Formula	Functional	Remark	Result
GaAs0.125Sb0.875/Al0.875Ga0.125As0.125Sb0.875 on AlAs0.25Sb0.75(001)	HSE06 with spin–orbit coupling	-	electron barrier from the first layer into the second 0.434 eV; hole barrier from the first layer into the second 0.371 eV; calculated first layer's gap 0.581 eV; calculated second layer's gap 1.39 eV
InP/In0.75Ga0.25As0.625P0.375 heterojunction, (110) orientation, at the in-plane lattice constant of InP	HSE06 with spin–orbit coupling	-	electron barrier from the first layer into the second -0.235 eV; hole barrier from the first layer into the second -0.326 eV; calculated first layer's gap 1.38 eV; calculated second layer's gap 0.824 eV
Al0.5Ga0.5As/In0.125Ga0.875As0.875Sb0.125 heterojunction, (001) orientation, at the in-plane lattice constant of GaAs	HSE06 with spin–orbit coupling	-	electron barrier from the first layer into the second -0.530 eV; hole barrier from the first layer into the second -0.549 eV; calculated first layer's gap 1.96 eV; calculated second layer's gap 0.877 eV
GaAs0.375Sb0.625/In0.25Al0.125Ga0.625As heterojunction, (001) orientation, at the in-plane lattice constant of GaAs0.625Sb0.375	HSE06 with spin–orbit coupling	-	electron barrier from the first layer into the second -0.342 eV; hole barrier from the first layer into the second 0.608 eV; calculated first layer's gap 0.682 eV; calculated second layer's gap 0.947 eV
MgS0.6875Se0.1875Te0.125/Hg0.5625Zn0.4375Se on InP(001)	HSE06 with spin–orbit coupling	-	electron barrier from the first layer into the second -1.75 eV; hole barrier from the first layer into the second -0.866 eV; calculated first layer's gap 3.30 eV; calculated second layer's gap 0.690 eV
MgSe0.1875Te0.8125/MgTe heterojunction, (001) orientation, at the in-plane lattice constant of Hg0.625Zn0.375Te	HSE06 with spin–orbit coupling	-	electron barrier from the first layer into the second 0.235 eV; hole barrier from the first layer into the second -0.0869 eV; calculated first layer's gap 2.87 eV; calculated second layer's gap 3.02 eV
GaN/Al0.375Ga0.625N heterojunction, (0001) orientation, at the in-plane lattice constant of GaN	HSE06 with spin–orbit coupling	-	electron barrier from the first layer into the second 0.416 eV; calculated first layer's gap 3.22 eV; calculated second layer's gap 3.88 eV
In0.5Ga0.5P/GaP heterojunction, (001) orientation, at the in-plane lattice constant of GaAs0.875P0.125	HSE06 with spin–orbit coupling	-	electron barrier from the first layer into the second -0.152 eV; hole barrier from the first layer into the second -0.125 eV; calculated first layer's gap 1.96 eV; calculated second layer's gap 1.68 eV
In0.25Ga0.75As/ZnS0.0625Se0.9375 heterojunction, (110) orientation, at the in-plane lattice constant of In0.25Ga0.75As	HSE06 with spin–orbit coupling	this method failed a lab check: barrier for electrons	electron barrier from the first layer into the second 0.287 eV
AlAs/InP on In0.48Ga0.52As(001)	HSE06 with spin–orbit coupling	-	electron barrier from the first layer into the second -0.318 eV; hole barrier from the first layer into the second 0.0316 eV; calculated first layer's gap 1.68 eV; calculated second layer's gap 1.39 eV
GaAs/Al0.4375Ga0.5625As heterojunction, (001) orientation, at the in-plane lattice constant of AlAs0.875Sb0.125	HSE06 with spin–orbit coupling	-	electron barrier from the first layer into the second 0.362 eV; hole barrier from the first layer into the second 0.263 eV; calculated first layer's gap 1.11 eV; calculated second layer's gap 1.74 eV
SrSnO3/Sr0.5Ca0.5ZrO3 heterojunction, (001) orientation, at the in-plane lattice constant of Sr0.5Ca0.5ZrO3	a dielectric-dependent hybrid with spin–orbit coupling	this method failed a lab check: barrier for electrons	electron barrier from the first layer into the second 1.88 eV
AlSb/GaAs0.1875Sb0.8125 heterojunction, (001) orientation, at the in-plane lattice constant of InAs	HSE06 with spin–orbit coupling	-	electron barrier from the first layer into the second -0.618 eV; hole barrier from the first layer into the second -0.380 eV; calculated first layer's gap 1.42 eV; calculated second layer's gap 0.422 eV
In0.5Ga0.5As0.9375Sb0.0625/In0.5Ga0.5As heterojunction, (001) orientation, at the in-plane lattice constant of InP	HSE06 with spin–orbit coupling	-	electron barrier from the first layer into the second 0.00222 eV; hole barrier from the first layer into the second 0.0872 eV; calculated first layer's gap 0.562 eV; calculated second layer's gap 0.652 eV
In0.3125Ga0.6875As0.25Sb0.75/Al0.0625Ga0.9375Sb heterojunction, (001) orientation, at the in-plane lattice constant of GaSb	HSE06 with spin–orbit coupling	-	electron barrier from the first layer into the second 0.373 eV; hole barrier from the first layer into the second -0.0464 eV; calculated first layer's gap 0.313 eV; calculated second layer's gap 0.640 eV
PbSnO3/LaScO3 heterojunction, (001) orientation, at the in-plane lattice constant of PbSnO3	a dielectric-dependent hybrid with spin–orbit coupling	this method failed a lab check: barrier for electrons	electron barrier from the first layer into the second 2.48 eV
GaSb/In0.8125Al0.0625Ga0.125As heterojunction, (001) orientation, at the in-plane lattice constant of InAs	HSE06 with spin–orbit coupling	-	electron barrier from the first layer into the second -0.829 eV; hole barrier from the first layer into the second 0.579 eV; calculated first layer's gap 0.610 eV; calculated second layer's gap 0.360 eV
InP/In0.6875Al0.3125As0.5P0.5 on InP(110)	HSE06 with spin–orbit coupling	-	electron barrier from the first layer into the second 0.167 eV; hole barrier from the first layer into the second -0.119 eV; calculated first layer's gap 1.38 eV; calculated second layer's gap 1.43 eV
LaScO3/La0.5Bi0.5LuO3 heterojunction, (001) orientation, at the in-plane lattice constant of La0.5Bi0.5LuO3	a dielectric-dependent hybrid with spin–orbit coupling	this method failed a lab check: barrier for electrons	electron barrier from the first layer into the second -1.30 eV
Al0.0625Ga0.9375As/In0.75Al0.25P on GaAs(001)	HSE06 with spin–orbit coupling	-	electron barrier from the first layer into the second 0.155 eV; hole barrier from the first layer into the second 0.474 eV; calculated first layer's gap 1.37 eV; calculated second layer's gap 2.00 eV
In0.25Al0.1875Ga0.5625As/Al0.6875Ga0.3125As0.75Sb0.25 heterojunction, (001) orientation, at the in-plane lattice constant of GaAs	HSE06 with spin–orbit coupling	-	electron barrier from the first layer into the second 0.242 eV; hole barrier from the first layer into the second -0.0787 eV; calculated first layer's gap 1.26 eV; calculated second layer's gap 1.43 eV
ZnSe/Zn0.5Mg0.5Se on ZnS0.4375Te0.5625(001)	HSE06 with spin–orbit coupling	-	electron barrier from the first layer into the second 0.213 eV; hole barrier from the first layer into the second 0.484 eV; calculated first layer's gap 2.17 eV; calculated second layer's gap 2.86 eV
AlAs0.0625Sb0.9375/GaSb heterojunction, (110) orientation, at the in-plane lattice constant of GaSb	HSE06 with spin–orbit coupling	-	electron barrier from the first layer into the second -0.413 eV; hole barrier from the first layer into the second -0.475 eV; calculated first layer's gap 1.48 eV; calculated second layer's gap 0.593 eV
Zn0.3125Cd0.6875Se/Hg0.125Zn0.25Cd0.3125Mg0.3125Se heterojunction, (001) orientation, at the in-plane lattice constant of InP	HSE06 with spin–orbit coupling	-	electron barrier from the first layer into the second 0.113 eV; hole barrier from the first layer into the second 0.131 eV; calculated first layer's gap 1.56 eV; calculated second layer's gap 1.80 eV
Al0.5Ga0.5As0.5P0.5/Al0.0625Ga0.9375As0.8125P0.1875 heterojunction, (001) orientation, at the in-plane lattice constant of Al0.6875Ga0.3125P	HSE06 with spin–orbit coupling	-	electron barrier from the first layer into the second 0.249 eV; hole barrier from the first layer into the second -0.478 eV; calculated first layer's gap 1.88 eV; calculated second layer's gap 1.65 eV
MgS0.1875Se0.8125/InP heterojunction, (110) orientation, at the in-plane lattice constant of InP	HSE06 with spin–orbit coupling	this method failed a lab check: barrier for electrons	electron barrier from the first layer into the second -0.759 eV
In0.25Ga0.75As/In0.625Al0.375As heterojunction, (001) orientation, at the in-plane lattice constant of InP	HSE06 with spin–orbit coupling	-	electron barrier from the first layer into the second 0.289 eV; hole barrier from the first layer into the second 0.251 eV; calculated first layer's gap 0.609 eV; calculated second layer's gap 1.15 eV
In0.25Al0.1875Ga0.5625As/Al0.625Ga0.375As heterojunction, (001) orientation, at the in-plane lattice constant of GaAs	HSE06 with spin–orbit coupling	-	electron barrier from the first layer into the second 0.343 eV; hole barrier from the first layer into the second 0.348 eV; calculated first layer's gap 1.26 eV; calculated second layer's gap 1.95 eV
Zn0.0625Cd0.9375Se/Zn0.1875Cd0.3125Mg0.5Se heterojunction, (001) orientation, at the in-plane lattice constant of Zn0.125Cd0.875Se	HSE06 with spin–orbit coupling	-	electron barrier from the first layer into the second 0.668 eV; hole barrier from the first layer into the second 0.328 eV; calculated first layer's gap 1.41 eV; calculated second layer's gap 2.40 eV
Al0.3125Ga0.6875As/GaP0.6875Sb0.3125 heterojunction, (001) orientation, at the in-plane lattice constant of GaAs	HSE06 with spin–orbit coupling	-	electron barrier from the first layer into the second 0.0758 eV; hole barrier from the first layer into the second -0.338 eV; calculated first layer's gap 1.72 eV; calculated second layer's gap 1.46 eV
Zn0.5Mg0.5S0.625Se0.375/Zn0.875Mg0.125Se0.625Te0.375 on GaAs(001)	HSE06 with spin–orbit coupling	-	electron barrier from the first layer into the second -0.0438 eV; hole barrier from the first layer into the second -1.35 eV; calculated first layer's gap 3.33 eV; calculated second layer's gap 1.93 eV
AlAs0.4375Sb0.5625/AlSb heterojunction, (001) orientation, at the in-plane lattice constant of InAs	HSE06 with spin–orbit coupling	-	electron barrier from the first layer into the second 0.283 eV; hole barrier from the first layer into the second -0.200 eV; calculated first layer's gap 1.34 eV; calculated second layer's gap 1.42 eV